[GGA-PBEsol] Cd7HgSe8 (P3m1): E_f = -0.52 eV per atom